When Be2PdS3 [P-4m2] is calculated with r2SCAN, the density is 3.85 g/cc, the E_hull (compound itself excluded from the hull) is 12 meV per atom and the E_coh is 4.39 eV atom⁻¹.
We ran r2SCAN+rVV10 on orthorhombic NiFeO2F [Pnma] and found that its density is 5.29 g/cc, its E_hull (compound itself excluded from the hull) is 128 meV per atom and its E_coh is 4.97 eV atom⁻¹.
When TaMoReB6 [P3m1] (no spin) is calculated with r2SCAN, the density is 10.46 g/cc, the E_coh is 6.98 eV atom⁻¹ and the DOS at the Fermi level is 0.26 per eV per atom.
When hexagonal Mo2NiOsP2 (molybdenum nickel osmium phosphide) [P-62m] is calculated with r2SCAN, the density is 10.70 g/cc, the E_hull (compound itself excluded from the hull) is 63 meV per atom, the E_coh is 5.60 eV atom⁻¹ and the DOS at the Fermi level is 0.65 per eV per atom.
When Tl2Se [P-3m1] is calculated with rev-vdW-DF2, the density is 8.26 g/cc and the E_hull (compound itself excluded from the hull) is 8 meV per atom. When Tl2Se (phase not stated) is measured, the density is 9.05 g/cm³ (298 K).
When cubic K2NaCoF6 (potassium sodium cobalt fluoride) [Fm-3m] is calculated with r2SCAN, the density is 3.42 g/cc and the E_coh is 4.07 eV atom⁻¹.
When orthorhombic Sr2GeO3Se [Cmc21] is calculated with r2SCAN+rVV10, the density is 4.69 g/cc and the E_coh is 5.11 eV atom⁻¹.
We ran r2SCAN+U on Na3MoF6 [P21/c] and found that its density is 3.53 g/cc and its E_hull (compound itself excluded from the hull) is -27 meV per atom.
When cubic Cs2NaAlF6 (cesium sodium aluminum fluoride) [Fm-3m] is calculated with r2SCAN, the density is 4.49 g/cc, the E_hull (compound itself excluded from the hull) is 16 meV per atom and the E_coh is 4.56 eV atom⁻¹.
We ran PBE on hexagonal Ta-Os compound TaOs3 [P63/mmc] and found that its density is 20.57 g/cc, its E_hull (compound itself excluded from the hull) is 23 meV per atom, its E_coh is 8.45 eV atom⁻¹ and its DOS at the Fermi level is 1.30 per eV per atom.
We ran r2SCAN+rVV10 on KNa5Bi2 [R-3m] and found that its density is 4.17 g/cc, its E_hull (compound itself excluded from the hull) is 7 meV per atom and its E_coh is 1.97 eV atom⁻¹.
We ran r2SCAN+rVV10 on tetragonal Al(OH)F2 [I41/amd] and found that its density is 2.33 g/cc, its E_hull (compound itself excluded from the hull) is 26 meV per atom and its E_coh is 5.10 eV atom⁻¹.
We ran r2SCAN+U on cubic Sr2CoTaO6 (strontium cobalt tantalum oxide) [Fm-3m] and found that its density is 7.23 g/cc and its E_hull (compound itself excluded from the hull) is -21 meV per atom.
We ran vdW-DF-cx on tetragonal LiPb2NbO5 (lithium lead niobium oxide) [I4mm] and found that its density is 6.90 g/cc.
We ran r2SCAN on tetragonal Sr2SiP4 [I-42d] and found that its density is 3.24 g/cc, its E_hull (compound itself excluded from the hull) is 2 meV per atom and its E_coh is 4.02 eV atom⁻¹.
We ran r2SCAN on Mg2Zn5Te7 [I-4m2] and found that its density is 5.01 g/cc, its E_hull (compound itself excluded from the hull) is 13 meV per atom and its E_coh is 2.60 eV atom⁻¹.
When spinel CuCr2Te4 is calculated with r2SCAN+rVV10, the density is 6.51 g/cc, the E_hull (compound itself excluded from the hull) is -32 meV per atom, the E_coh is 3.48 eV atom⁻¹ and the DOS at the Fermi level is 0.33 per eV per atom. Experimentally, CuCr2Te4 (Fd-3m) has a density of 6.67 g/cm³ (spinel).
When orthorhombic Ca2ZnGe (calcium zinc germanide) [Amm2] is calculated with r2SCAN, the density is 3.54 g/cc, the E_hull (compound itself excluded from the hull) is 66 meV per atom, the E_coh is 2.91 eV atom⁻¹ and the DOS at the Fermi level is 0.42 per eV per atom.
When tetragonal LiZnPS4 [I-4] is calculated with r2SCAN, the density is 2.57 g/cc, the E_hull (compound itself excluded from the hull) is -11 meV per atom and the E_coh is 3.40 eV atom⁻¹.
When tetragonal Sr4NiTaO8 (strontium nickel tantalum oxide) [P4/nmm] is calculated with r2SCAN+U, the density is 6.15 g/cc and the E_hull (compound itself excluded from the hull) is 31 meV per atom.
When ZnPdO3 [R-3] is calculated with r2SCAN, the density is 6.89 g/cc and the E_coh is 3.76 eV atom⁻¹.
When orthorhombic NiSb2 (nickel antimonide) [Pnnm] is calculated with PBE, the density is 7.73 g/cc, the E_hull (compound itself excluded from the hull) is -16 meV per atom, the E_coh is 3.58 eV atom⁻¹ and the DOS at the Fermi level is 0.46 per eV per atom. Experimentally, NiSb2 (Pnnm) has a density of 7.984 g/cm³ (marcasite, 298 K).
We ran r2SCAN on trigonal Na3Al(BO3)2 [P-3] and found that its density is 2.83 g/cc and its E_coh is 5.53 eV atom⁻¹.
We ran r2SCAN+U on ZnVCl4 [Pmc21] and found that its density is 2.95 g/cc and its E_hull (compound itself excluded from the hull) is 81 meV per atom.